Simulation summary

bare Ir(111) slab, surface Ir atom (bonded to 9 Ir, and to Br of the adsorbate; level with the adsorbate-free surface's top heavy atom; one of 3 alike) beside reacted HBr (split into Br (on Ir) and H (on Ir)), coverage 0.98 per nm² by RPBE ΔSCF on r2SCAN+rVV10 geometries (remark: other products may be lower) -> Ir 4f7/2 BE (vs. EF, one-point calibration to experiment) 60.45 eV, iridium 4f7/2 core-electron binding energy shift (ΔCEBE) from the same level in the substrate -0.36 eV